formula	system	theory	remark	core-level Pd 3d5/2 binding energy (from the Fermi level, calibrated to one measured line) [eV]	core-level Pd 3d5/2 binding-energy shift (relative to the substrate's own line) [eV]	initial-state part of the Pd 3d5/2 shift (relative to the substrate's own line) [eV]	final-state (screening) part of the Pd 3d5/2 shift (relative to the substrate's own line) [eV]
adsorbate-free Pd (111) facet	surface Pd atom (bonded to 2 H and 9 Pd; 0.1 Å above the adsorbate-free surface's top heavy atom) beside reacted H2 (split into 2 × H (on Pd)), adsorbed at a surface density of 0.95 × 10¹⁴ per cm²	r²SCAN ΔSCF on r²SCAN+rVV10 geometries	other products may be lower	335.28	0.19	-0.17	0.36